Task: estimate the GGA-PBEsol result for CdPb5S6 (P-3m1, #164).
Answer: E_form -0.55 eV per atom

Task: estimate the r²SCAN result for Ga6P2As3Sb (Pmm2) (on the lattice of In6P2As3Sb).
Answer: average nearest-neighbor distance ⟨dNN⟩ 2.600 angstrom and average Ga-site bond length (4 nearest neighbors) 2.650 angstrom